When the reaction CH3CCHCCH3* → CH3CCHCCH2* + H* on Co/Si-terminated CoSi2(110) is calculated with r2SCAN+rVV10//rev-vdW-DF2 (remark: not checked against measurements), the reaction energy for separately adsorbed reactants and products is 0.29 eV.
We ran rev-vdW-DF2 on the reaction HCOOH* → CHOH* + O* on Ir(211) precovered with 1.6 acac per nm² (1.82 nm² cell, acac: acetylacetonate) (remark: not checked against measurements; the layer rearranges into a lower form than its reference; the layer has a lower arrangement that the search missed; the search may have missed a lower arrangement of the layer) and found that its reaction energy for separately adsorbed reactants and products is -0.67 eV.